- tetragonal MnPd2Al (P4/mmm, #123): EV93 (remark: not the ground state) density of states within about 0.2 eV of the Fermi level 0.466 states/eV per atom, mean Fermi velocity 3.888 10⁵ m/s, spin polarisation near the Fermi level -48.58 %, largest spin moment on one atom 3.826 μB; vs observed: MnPd2Al (cubic, Pm-3m): ordered moment = 4.4 μB (for Mn, 4.2 K)
- orthorhombic TiPt3Al5 (Imm2, #44), uniaxial strain ∥ [100]: +1%: r2SCAN meta-GGA density of states within about 0.2 eV of the Fermi level 0.542 states/eV per atom, energy relative to the unstrained cell 0.748 meV/atom, uniaxial stress, positive in tension 1.506 GPa
- Pd2Co3Ni2 (R3m): DFT (PBEsol) density of states within about 0.2 eV of the Fermi level 1.193 states/eV per atom, spin polarisation near the Fermi level -71.98 %, largest spin moment on one atom 1.840 μB
- cubic Nb6GaSn (Pm-3, #200), with the lattice vectors of Nb6GaGe: DFT-LDA density of states within about 0.2 eV of the Fermi level 1.441 states/eV per atom
- orthorhombic IrGe (Pnma, #62): r2SCAN meta-GGA density of states within about 0.2 eV of the Fermi level 0.523 states/eV per atom
- hexagonal In2Se (P6_3/mmc, #194): WC density of states within about 0.2 eV of the Fermi level 0.325 states/eV per atom
- tetragonal ZrTa2C3 (I4/mmm, #139): r2SCAN meta-GGA density of states within about 0.2 eV of the Fermi level 0.287 states/eV per atom
- orthorhombic Ag9Li (Pmmm, #47): DFT (PBEsol) (remark: doubtful: the k-mesh, or the interpolation on it, may be too coarse) density of states within about 0.2 eV of the Fermi level 0.270 states/eV per atom